Calculations on interstitial hydrogen near the interface between GeO2 and Ge(111) (2.9 Å on the Ge side of interface 1, coordinated by 1 Ge at charge +1 and by 1 Ge at charge -1) with TASK (remark: one site in one model; shallow levels aren't counted) yield an equilibrium charge state at EF = E_VBM of Ge of 0.00 e and a stable charge q with the Fermi energy at the bottom of the Ge conduction band of -1 e.